At the CCSD(T)//ωB97X-D3(BJ) level, the gas-phase dissociative ionization e⁻ + TiF4(NCMe) → TiF3(NCMe)⁺ + F + 2 e⁻ (NCMe: acetonitrile) (remark: not checked against measurements; some of this molecule's thresholds have a large triples correction) shows a thermodynamic threshold energy at 0 K of 12.31 eV.